r2SCAN predicts that an orthorhombic Zr3N4(001) slab has an ionization energy of 5.32 eV.